formula; space group; theory; field gradient Vzz (V) [×10²¹ V/m²]; field gradient's asymmetry (V); quadrupole coupling size (V) [MHz]; highest NQR line (V) [MHz]; field gradient Vzz (In) [×10²¹ V/m²]; field gradient's asymmetry (In)
InVTi6; R-3m; DFT (r2SCAN); 1.18; 0.00; 1.49; 0.319; 0.44; 0.00